{"formula": "Ni(Me-amd)2 adsorbed on Ni/Si-terminated NiSi(010) (axes b < a < c)", "case": "Me-amd: N,N'-dimethylacetamidinate", "xc": "rev-vdW-DF2", "remark": "the surface itself rearranges; some starts fell apart, so it may be short-lived", "d_max(C-C) within the adsorbate [Å]": 1.51}
{"formula": "Co(CH2CHCH2)(CO)3 adsorbed on (100)-oriented, Co/Si-terminated CoSi after prior adsorption of 5.1 CH3 per nm²", "case": "supercell area of 1.56 nm²", "xc": "rev-vdW-DF2", "d_max(C-C) within the adsorbate [Å]": 1.42, "longest C-O bond length in the adsorbate [Å]": 1.23}
{"formula": "Rh(hfac)(CO)2 adsorbed on Rh(111) precovered with 2.5 I per nm²", "case": "1.57 nm² cell, hfac: hexafluoroacetylacetonate", "xc": "rev-vdW-DF2", "d_max(C-C) within the adsorbate [Å]": 1.54, "longest C-F bond length in the adsorbate [Å]": 1.36}
{"formula": "Ni(tmeda)(C2H5)Cl adsorbed on Ni(111)", "case": "tmeda: tetramethylethylenediamine", "xc": "rev-vdW-DF2", "remark": "some starts fell apart, so it may be short-lived", "d_max(C-C) within the adsorbate [Å]": 1.53, "longest C-N bond length in the adsorbate [Å]": 1.49, "d(Ni–N) in the adsorbate [Å]": 2.26, "d(Ni–Cl) in the adsorbate [Å]": 2.27}
{"formula": "Zr(CH3C(CH2)CH3)I3 adsorbed on Al-terminated D023-ZrAl3(110)", "xc": "rev-vdW-DF2", "d_max(C-C) within the adsorbate [Å]": 1.54, "longest Zr-I bond length in the adsorbate [Å]": 2.97}